First-principles data

1. bare (0001)-oriented ruthenium surface, C atom (bonded to 3 H and N; one of 8 alike) of intact adsorbed Ti(NMe2)4, adsorbate coverage of 0.99 per nm²: r2SCAN ΔSCF on r2SCAN+rVV10 geometries (remark: not checked against measurements) XPS chemical shift of C 1s relative to carbon bonded to 3 H and N in gaseous tetrakis(dimethylamido)titanium, corrected by adding the adsorbate-free substrate's work function -0.39 eV, initial-state part of the C 1s shift (relative to C bonded to 3 H and N in gaseous Ti(NMe2)4, after adding the adsorbate-free surface's work function) 1.97 eV, final-state (screening) part of the C 1s shift (relative to C bonded to 3 H and N in gaseous Ti(NMe2)4, after adding the adsorbate-free surface's work function) -2.36 eV
2. hydroxylated monoclinic HfO2(-111), with 2.3 terminal OH and 2.3 bridging OH per nm², C atom (in C5H7O2; bonded to 3 H and C; one of 2 alike) of reacted acetylacetone (enol) (split into C5H7O2 (on Hf) and H (on O)), coverage 0.76 per nm²: PBEsol ΔSCF on r2SCAN+rVV10 geometries (remark: not checked against measurements; other products may be lower) ΔEB(C 1s) relative to C bound to 3 H and C (non-H neighbor at 1.50 Å) in the free Hacac molecule -0.57 eV
3. amorphous SiO2 with 4.1 OH per nm², C atom (in a molecule with no bond to the surface; bonded to 2 H and 2 C; one of 2 alike) of intact adsorbed BuPO3H2, coverage 0.69 per nm²: PBEsol ΔSCF on r2SCAN+rVV10 geometries (remark: not checked against measurements; one small patch, and a learned potential made the glass; the surface is metastable, as it has a lower form) core-level C 1s binding-energy shift (relative to C bonded to 2 H and 2 C in gaseous BuPO3H2, 1.52 and 1.52 Å from its heavy neighbours) -0.78 eV
4. bare (110)-oriented molybdenum surface, C atom (in C2H5S; bonded to 2 H, C and S) of the adsorbed product of the step EtSH → SEt* + H* (EtSH dissociates at a bond to H), adsorbate coverage of 0.89 per nm²: PBEsol ΔSCF on r2SCAN+rVV10 geometries (remark: not checked against measurements; the product may have lower forms) core-level C 1s binding-energy shift (relative to C bonded to 2 H, C and S in gaseous EtSH, after adding the adsorbate-free surface's work function) -1.87 eV
5. bare TiN (100) substrate, C atom (bonded to 3 H and N; one of 3 alike) of intact adsorbed NMe3, adsorbate coverage of 0.86 per nm²: RPBE ΔSCF on r2SCAN+rVV10 geometries (remark: not checked against measurements; the hole is probably overscreened in this small cell) core-level C 1s binding-energy shift (relative to C bonded to 3 H and N in gaseous NMe3, after adding the adsorbate-free surface's work function) -1.64 eV
6. clean Si-Co-Si trilayer-terminated CoSi2(111), C atom (bonded to 3 H and N; one of 8 alike) of intact adsorbed Ti(NMe2)4, adsorbate coverage of 0.91 per nm²: RPBE ΔSCF on r2SCAN+rVV10 geometries (remark: not checked against measurements) XPS chemical shift of C 1s relative to carbon bonded to 3 H and N in gaseous tetrakis(dimethylamido)titanium, corrected by adding the adsorbate-free substrate's work function -0.26 eV
7. bare Pnma-NiSi(010) (shortest cell edge along b), C atom (bonded to 3 H and C; one of 2 alike) of intact adsorbed acetone, adsorbate coverage of 0.89 per nm²: RPBE ΔSCF on r2SCAN+rVV10 geometries (remark: not checked against measurements; the thin slab distorts; the surface is metastable, as it has a lower form) core-level C 1s binding-energy shift (relative to C bonded to 3 H and C in gaseous acetone, after adding the adsorbate-free surface's work function) -2.25 eV
8. OH-terminated amorphous InGaZnO4 (6.9 OH nm⁻²), C atom (bonded to 3 F and C; one of 2 alike) of intact adsorbed hexafluoroacetylacetone (enol), adsorbate coverage of 0.86 per nm²: HSE06 ΔSCF on r2SCAN+rVV10 geometries (remark: not checked against measurements; one small patch, and a learned potential made the glass; the surface is metastable, as it has a lower form; at best metastable, as a reacted form is lower; a bond of the surface opens) C 1s binding energy shift relative to gas-phase Hhfac (C bonded to 3 F and C, at 1.32, 1.34, 1.35 and 1.54 Å from its heavy neighbors) -1.50 eV